{"formula": "AlIn3P2As2", "sg": "R3m, rhombohedral", "case": "Ge_{P} center (next to 1 Al and 3 In), 25% Ge", "xc": "r2SCAN", "remark": "doubtful", "total spin moment per cell [Bohr magnetons]": 0.306, "maximum site-projected spin moment [Bohr magnetons]": 0.089}
{"formula": "Zn5MgO6", "sg": "Cm, monoclinic", "case": "Ag_{Zn} center (site 5 of 5), 1 in 15", "xc": "r2SCAN+D3(BJ)", "total spin moment per cell [Bohr magnetons]": 1, "maximum site-projected spin moment [Bohr magnetons]": 0.264}
{"formula": "CuPb2TeO6", "sg": "I4/m, tetragonal", "case": "F_{O} center (1-fold site), 1 in 30", "xc": "r2SCAN", "total spin moment per cell [Bohr magnetons]": 4, "maximum site-projected spin moment [Bohr magnetons]": 0.653}
{"formula": "2H-zinc(II) sulfide", "case": "P_{S} center, 1 in 18", "xc": "r2SCAN", "remark": "doubtful: the moment doesn't fit the electron count, so bands are partly filled on this k-mesh", "total spin moment per cell [Bohr magnetons]": 0.837, "maximum site-projected spin moment [Bohr magnetons]": 0.168}
{"formula": "Bi3Te2S", "sg": "P-3m1", "case": "neutral S-on-Bi antisite (next to 3 S), 36-atom cell", "xc": "PBE+D3(BJ)", "remark": "doubtful", "total spin moment per cell [Bohr magnetons]": 0.224, "maximum site-projected spin moment [Bohr magnetons]": 0.019}
{"formula": "ordered In0.5Ga0.5Sb", "sg": "P3m1, trigonal", "case": "neutral Sb_{In} center, 36-atom cell", "xc": "PBEsol", "remark": "doubtful", "total spin moment per cell [Bohr magnetons]": 0.239, "maximum site-projected spin moment [Bohr magnetons]": 0.028}
{"formula": "ordered Si0.375Ge0.625", "sg": "P3m1, trigonal", "case": "P_{Ge} center (site 3 of 5), 20% P", "xc": "r2SCAN+rVV10", "remark": "doubtful", "total spin moment per cell [Bohr magnetons]": 0.224, "maximum site-projected spin moment [Bohr magnetons]": 0.043}
{"formula": "ordered Zr0.25Ti0.75O2", "sg": "C222, orthorhombic", "case": "Nb_{Ti} center (site 2 of 2), 1 in 9", "xc": "PBEsol", "remark": "doubtful", "total spin moment per cell [Bohr magnetons]": 0.333, "maximum site-projected spin moment [Bohr magnetons]": 0.076}
{"formula": "ordered Ge0.8Si0.2", "sg": "C2/m, monoclinic", "case": "neutral V_{Ge} center (site 1 of 4), 30-atom cell", "xc": "PBEsol", "remark": "doubtful", "total spin moment per cell [Bohr magnetons]": 0.192, "maximum site-projected spin moment [Bohr magnetons]": 0.018}
{"formula": "InAlSc4N6", "sg": "C2/m, monoclinic", "case": "neutral F_{i} center, 48-atom cell", "xc": "PBEsol", "total spin moment per cell [Bohr magnetons]": 1, "maximum site-projected spin moment [Bohr magnetons]": 0.424}
{"formula": "ordered GaSe0.5S0.5", "sg": "P-3m1, trigonal", "case": "neutral Ga_{Se} center, 32-atom cell", "xc": "PBE+D3(BJ)", "remark": "doubtful: the moment doesn't fit the electron count, so bands are partly filled on this k-mesh", "total spin moment per cell [Bohr magnetons]": 0.778, "maximum site-projected spin moment [Bohr magnetons]": 0.101}
{"formula": "ordered InP0.5As0.5", "sg": "P-4m2, tetragonal", "case": "neutral V_{In} center, 32-atom cell", "xc": "PBE+D3(BJ)", "remark": "doubtful: the moment doesn't fit the electron count, so bands are partly filled on this k-mesh", "total spin moment per cell [Bohr magnetons]": 1.888, "maximum site-projected spin moment [Bohr magnetons]": 0.134}
{"formula": "SrBaLi2F6", "sg": "P4/mmm, tetragonal", "case": "Cd_{Li} center, 12.5% Cd", "xc": "LDA", "total spin moment per cell [Bohr magnetons]": 1, "maximum site-projected spin moment [Bohr magnetons]": 0.349}
{"formula": "aluminum trichloride (AlCl3)", "case": "Si_{Al} center in a sheet, 1 in 8", "xc": "LDA", "total spin moment per cell [Bohr magnetons]": 1, "maximum site-projected spin moment [Bohr magnetons]": 0.281}
{"formula": "ordered Ga0.5Al0.5P", "sg": "R3m, rhombohedral", "case": "S_{P} center (next to 3 Al and 1 P), 1 in 14", "xc": "rSCAN", "total spin moment per cell [Bohr magnetons]": 1, "maximum site-projected spin moment [Bohr magnetons]": 0.273}
{"formula": "Sn4Ge3Si5", "sg": "Cm, monoclinic", "case": "neutral V_{Si} center (site 1 of 5), 36-atom cell", "xc": "r2SCAN", "remark": "doubtful", "total spin moment per cell [Bohr magnetons]": 0.222, "maximum site-projected spin moment [Bohr magnetons]": 0.035}
{"formula": "magnesia (MgO)", "sg": "Fm-3m, cubic", "case": "F_{O} center, 1 in 16", "xc": "r2SCAN+D4", "remark": "doubtful", "total spin moment per cell [Bohr magnetons]": 0.000, "maximum site-projected spin moment [Bohr magnetons]": 0.000}
{"formula": "ordered Ga0.25Al0.75N", "sg": "P-43m, cubic", "case": "Pb_{Al} center, 1 in 12", "xc": "LDA", "total spin moment per cell [Bohr magnetons]": 0.926, "maximum site-projected spin moment [Bohr magnetons]": 0.163}
{"formula": "InGaN2", "sg": "P3m1", "case": "C substituting for N (next to 1 Ga and 3 In), under +0.75% of biaxial strain in the (0001) plane (on the ordered crystal's own axes), 1 in 18", "xc": "LAK", "total spin moment per cell [Bohr magnetons]": 1, "maximum site-projected spin moment [Bohr magnetons]": 0.249}
{"formula": "Al3GaSb3Bi", "sg": "Pmm2, orthorhombic", "case": "neutral Sb_{Ga} center, 32-atom cell", "xc": "r2SCAN+D4", "total spin moment per cell [Bohr magnetons]": 0.002, "maximum site-projected spin moment [Bohr magnetons]": 0.000}
{"formula": "gallium monosulfide (GaS)", "case": "As_{S} center in a sheet, under +1.2% of biaxial strain in its plane, 25% As", "xc": "PBE", "remark": "doubtful: the moment doesn't fit the electron count, so bands are partly filled on this k-mesh", "total spin moment per cell [Bohr magnetons]": 0.647, "maximum site-projected spin moment [Bohr magnetons]": 0.092}
{"formula": "ZnCdSeTe", "sg": "P3m1, trigonal", "case": "Sb_{Te} center (next to 3 Cd and 1 Zn), 12.5% Sb", "xc": "LDA", "remark": "doubtful: the moment doesn't fit the electron count, so bands are partly filled on this k-mesh", "total spin moment per cell [Bohr magnetons]": 0.637, "maximum site-projected spin moment [Bohr magnetons]": 0.258}
{"formula": "BST 50/50 (BaSrTi2O6)", "sg": "Pm, monoclinic", "case": "Fe_{Ti} center, 1 in 8", "xc": "PBEsol", "total spin moment per cell [Bohr magnetons]": 2, "maximum site-projected spin moment [Bohr magnetons]": 1.516}
{"formula": "ordered Mg0.5Zn0.5O", "sg": "P3m1, trigonal", "case": "neutral V_{Mg} center (site 1 of 3), 36-atom cell", "xc": "PBEsol", "remark": "doubtful: the moment doesn't fit the electron count, so bands are partly filled on this k-mesh", "total spin moment per cell [Bohr magnetons]": 1.502, "maximum site-projected spin moment [Bohr magnetons]": 0.344}